rVV10 run on monoclinic Ta₄ReSe₁₀ [Cm] finished: energy of formation = -0.66 eV per atom